Compound & Case & Theory & Remark & Result \\
\hline
the aqueous cleavage of the Si-H bond of Si(GeH3)2(SiH3)-H (a cluster model of SiGe) by HF & 3 further explicit waters, etchant at 1 mol/L, associative path & LC-ωPBE-D3(BJ)/SMD//B3LYP-D4 & this method missed its lab check; in ωB97M-V/SMD it lies below a neighboring minimum, so is no barrier from that side & ΔG‡(TS1) relative to separated reactants (Si–F formation + 2 H transfers, 25 °C) 85.1 kJ/mol \\
aqueous oxidation of the Si-Si bond of SiH-Si across the dimer of a nine-atom cage cut from Si(100) and capped with H (a cluster model of silicon) by H2O2 & 3 extra explicit H2O, [etchant] = 1 M, multistep oxidation pathway & PBE0-D3(BJ)/SMD//B3LYP-D4 & this method missed its lab check; in ωB97M-V/SMD it lies below a neighboring minimum, so is no barrier from that side & ΔG‡(TS1) relative to separated reactants (Si–O formation + 2 H transfers, 25 °C) 101.8 kJ/mol \\
aqueous cleavage of the Si-N bond of SiF3-N(SiH3)2 (a cluster model of silicon nitride) by HO2⁻ (keeping its O-O bond) & 3 extra explicit H2O, [etchant] = 1 M, associative pathway & r2SCAN-D4/SMD//B3LYP-D4 & this method missed its lab check; no saddle was found, so a constrained structure stands in for it; in ωB97M-V/SMD it lies below a neighboring minimum, so is no barrier from that side & G$_{rel}$ of the 1st TS (forming Si–O bond, 25 °C, zero at separated reactants) 17.8 kJ/mol \\
Si-Si bond cleavage in SiH(SiH$_3$)(OH)-SiH$_3$ (a cluster model of silicon) by HF in aqueous solution & 3 extra explicit H2O, [etchant] = 1 M, associative pathway & ωB97M-V/SMD//B3LYP-D4 & this method missed its lab check; in ωB97M-V/SMD it lies below a neighboring minimum, so is no barrier from that side & ΔG‡(TS1) relative to separated reactants (Si–F formation + 2 H transfers, 25 °C) 57.1 kJ/mol \\
H$_3$PO$_4$-assisted hydrolysis of the Si–N bond of SiH-NH at a corner of the Si$_4$(NH)$_6$ cage (silicon nitride cluster model, other corners H-terminated) in aqueous solution & 3 extra explicit H2O, [etchant] = 1 M, associative pathway & LC-ωPBE-D3(BJ)/SMD//B3LYP-D4 & this method missed its lab check; no saddle was found, so a constrained structure stands in for it & G$_{rel}$ of the 1st TS (forming Si–O bond, 25 °C, zero at separated reactants) -1.5 kJ/mol \\
aqueous cleavage of the Si-H bond of Si(OH)-H on an edge of a ten-atom cage cut from silicon and capped with H, as on a (100) face (a cluster model of silicon) by water & 3 additional explicit water molecules, pure water, associative mechanism & ωB97M-V/C-PCM//B3LYP-D4 & this method missed its lab check; in ωB97M-V/SMD it lies below a neighboring minimum, so is no barrier from that side & ΔG‡(TS1) relative to separated reactants (Si–O formation + 2 H transfers, 25 °C) 91.5 kJ/mol \\
H$_2$SO$_4$-mediated Si–O bond scission in the SiO$_2$ model cluster SiF$_3$-OSi(OH)$_3$ in water & extra explicit H2O: 3, etchant: 1 mol/L, preassociated, mechanism: associative & ωB97M-V/C-PCM//B3LYP-D4 & this method missed its lab check; no saddle was found, so a constrained structure stands in for it & G$_{rel}$ of the 1st TS (forming Si–O bond, 25 °C, zero at separated reactants) 39.6 kJ/mol \\
reaction in water in which HO$_2$⁻ oxidizes the Ge-H bond of Ge(SiH$_3$)$_2$(OH)-H (a molecular model of SiGe) & 3 extra explicit H2O, [etchant] = 1 M, multistep oxidation pathway & PBE0-D3(BJ)/SMD//B3LYP-D4 & this method missed its lab check; no saddle was found, so a constrained structure stands in for it & G$_{rel}$ of the 1st TS (forming Ge–O bond, 25 °C, zero at separated reactants) 29.9 kJ/mol \\
acid hydrolysis of the Si–N bond in the silicon nitride cluster model Si(NH$_2$)F$_2$-NH$_2$ by H$_3$O⁺ in aqueous solution & 3 extra explicit H2O, [etchant] = 1 M, associative pathway & PBE0-D3(BJ)/SMD//B3LYP-D4 & this method missed its lab check; no saddle was found, so a constrained structure stands in for it; in ωB97M-V/SMD it lies below a neighboring minimum, so is no barrier from that side & G$_{rel}$ of the 1st TS (forming Si–O bond, 25 °C, zero at separated reactants) 25.4 kJ/mol \\
the aqueous oxidation of the Ge-Si bond of GeH(SiH3)(OH)-SiH3 (a cluster model of SiGe) by HO2⁻ & 3 further explicit waters, etchant at 1 mol/L, multistep oxidation & PBE0-D3(BJ)/SMD//B3LYP-D4 & this method missed its lab check; the vibrations don't confirm a saddle & G$_{rel}$ of the 1st TS (forming Si–O bond, 25 °C, zero at separated reactants) 26.9 kJ/mol \\
aqueous cleavage of the Si-O bond of SiF2-O in the ring SiF2O(SiH2O) (a cluster model of strained SiO2) by water & 3 additional explicit water molecules, pure water, associative mechanism & r2SCAN-D4/SMD//B3LYP-D4 & this method missed its lab check; no saddle was found, so a constrained structure stands in for it; in ωB97M-V/SMD it lies below a neighboring minimum, so is no barrier from that side & G$_{rel}$ of the 1st TS (forming Si–O bond, 25 °C, zero at separated reactants) 21.7 kJ/mol \\
aqueous-phase Si–F bond breaking induced by the OH⁻ ion in SiH(SiH$_3$)$_2$–F (model cluster for halogen-etched silicon) & 3 extra explicit H2O, [etchant] = 1 M, associative pathway & ωB97M-V/SMD//B3LYP-D4 & this method missed its lab check; in ωB97M-V/SMD it lies below a neighboring minimum, so is no barrier from that side & ΔG‡(TS1) relative to separated reactants (Si–O formation + 2 H transfers, 25 °C) 31.0 kJ/mol \\
Si–H oxidation in Si(GeH$_3$)(SiH$_3$)(OH)–H (SiGe cluster model) by H$_2$O$_2$(aq) & 3 extra explicit H2O, [etchant] = 1 M, multistep oxidation pathway & LC-ωPBE-D3(BJ)/SMD//B3LYP-D4 & this method missed its lab check; in ωB97M-V/SMD it lies below a neighboring minimum, so is no barrier from that side & G(TS1) − G(separated reactants) for Si–O bond formation with H transfer at 25 °C 74.1 kJ/mol \\
aqueous cleavage of the Si-O bond of Si(OSiH3)2(OH)-OSiH3 (a cluster model of SiO2) by water (helped by NH4⁺) & 3 extra explicit H2O, [etchant] = 1 M, associative pathway & ωB97M-V/SMD//B3LYP-D4 & this method missed its lab check; in ωB97M-V/SMD it lies below a neighboring minimum, so is no barrier from that side & ΔG‡(TS1) relative to separated reactants (Si–O formation + 2 H transfers, 25 °C) 87.4 kJ/mol; Gibbs free energy change from the isolated reactants to the second transition state (hydrogen transfer) at 25 °C 80.9 kJ/mol; ΔG(separated reactants → Si-O cleavage TS3) at 25 °C 77.0 kJ/mol \\
the aqueous cleavage of the Si-Si bond of Si(SiH3)F2-SiH3 (a cluster model of silicon) by HCl & 3 further explicit waters, etchant at 1 mol/L, its parts already together, associative path & r2SCAN-D4/SMD//B3LYP-D4 & this method missed its lab check; in ωB97M-V/SMD it lies below a neighboring minimum, so is no barrier from that side & G(TS1) − G(separated reactants) for Si–Cl bond formation with H transfer at 25 °C 21.1 kJ/mol \\
Si–O bond-breaking reaction of the SiO$_2$ model cluster SiF$_3$-OSiH$_3$ with HO$_2$⁻ (O–O bond retained) in water & 3 extra explicit H2O, [etchant] = 1 M, associative pathway & ωB97M-V/SMD//B3LYP-D4 & this method missed its lab check; no saddle was found, so a constrained structure stands in for it; in ωB97M-V/SMD it lies below a neighboring minimum, so is no barrier from that side & G$_{rel}$ of the 1st TS (forming Si–O bond, 25 °C, zero at separated reactants) 16.5 kJ/mol \\
the aqueous oxidation of the Si-H bond of Si(SiH3)2F-H (a cluster model of silicon) by H2O2 & 3 further explicit waters, etchant at 1 mol/L, multistep oxidation & ωB97M-V/SMD//B3LYP-D4 & this method missed its lab check; in ωB97M-V/SMD it lies below a neighboring minimum, so is no barrier from that side & G(TS1) − G(separated reactants) for Si–O bond formation with H transfer at 25 °C 35.1 kJ/mol \\
the aqueous cleavage of the Si-Ge bond of SiH2(GeH3)-GeH3 (a cluster model of SiGe) by water (helped by F⁻) & 3 further explicit waters, etchant at 1 mol/L, direct path with no adduct & ωB97M-V/SMD//B3LYP-D4 & this method missed its lab check; no saddle was found, so a constrained structure stands in for it & ΔG‡(TS1) from separated reactants for Si–O formation, Si–Ge cleavage and H transfer at 25 °C 88.6 kJ/mol \\
the aqueous oxidation of the Si-H bond of Si(OSiH3)3-H (a cluster model of silicon's native oxide) by peracetic acid with HF & 3 further explicit waters, etchant at 1 mol/L, its parts already together, multistep oxidation & ωB97M-V/SMD//B3LYP-D4 & this method missed its lab check; in ωB97M-V/SMD it lies below a neighboring minimum, so is no barrier from that side & G(TS1) − G(separated reactants) for Si–O bond formation with H transfer at 25 °C 73.1 kJ/mol \\
aqueous acid attack by H$_3$O⁺ on cluster-modeled SiO$_2$ (Si(OSiH$_3$)$_3$-OSiH$_3$) with hydrolytic Si-O bond rupture & 3 extra explicit H2O, [etchant] = 1 M, associative pathway & ωB97M-V/SMD//B3LYP-D4 & this method missed its lab check; the vibrations don't confirm a saddle; probably too high, as the hydronium must stay beside the bond & G$_{rel}$ of the 1st TS (forming Si–O bond, 25 °C, zero at separated reactants) 98.9 kJ/mol \\
Hf–O bond-breaking reaction of the HfO$_2$ model cluster Hf(OH)$_3$-OHf(OH)$_3$ with HO$_2$⁻ (O–O bond retained) in water & 3 additional explicit waters, etchant concentration 1 mol/L, via initial coordination of the entering group to the metal & r2SCAN-D4/SMD//B3LYP-D4 & this method missed its lab check; in ωB97M-V/SMD it lies below a neighboring minimum, so is no barrier from that side; includes the metal's uptake of water; the metal may hold too few waters; forms with a further bridge, which can be much lower, were left out & G$_{rel}$ of the 1st TS (forming Hf–O bond, 25 °C, zero at separated reactants) -105.9 kJ/mol; Gibbs free energy change from the isolated reactants to the second transition state (hydrogen transfer) at 25 °C -144.1 kJ/mol \\
aqueous cleavage of the Sn-O bond of Sn(CH3)(OH)2-OSn(OH)2CH3 (a cluster model of a tin-oxo resist) by F⁻ & 3 additional explicit waters, etchant concentration 1 mol/L, via initial coordination of the entering group to the metal & r2SCAN-D4/SMD//B3LYP-D4 & this method missed its lab check; in ωB97M-V/SMD it lies below a neighboring minimum, so is no barrier from that side; includes the metal's uptake of water; the metal may hold too few waters; forms with a further bridge, which can be much lower, were left out & G$_{rel}$ of the 1st TS (forming Sn–F bond, 25 °C, zero at separated reactants) 10.1 kJ/mol \\
the aqueous cleavage of the Si-O bond of Si(CH3)3-OSi(OH)3 (a cluster model of a silylated oxide or low-k film) by HF2⁻ & 3 further explicit waters, etchant at 1 mol/L, associative path & ωB97M-V/C-PCM//B3LYP-D4 & this method missed its lab check; in ωB97M-V/SMD it lies below a neighboring minimum, so is no barrier from that side & ΔG‡(TS1) relative to separated reactants (Si–F formation + 2 H transfers, 25 °C) 88.2 kJ/mol; Gibbs free energy of TS2 (Si–O bond cleavage with H transfer) relative to the separated reactants at 25 °C 75.6 kJ/mol \\
F⁻-mediated Ge–Ge scission of Ge(SiH$_3$)$_2$(OH)-GeH$_3$ (a cluster representing SiGe) in aqueous medium & 3 more waters included explicitly, 1 mol dm⁻³ etchant, proceeds directly with no adduct & PBE0-D3(BJ)/SMD//B3LYP-D4 & this method missed its lab check; no saddle was found, so a constrained structure stands in for it & free energy of TS1 (forming Ge-F, breaking Ge-Ge) relative to isolated reactants at 25 °C 127.8 kJ/mol \\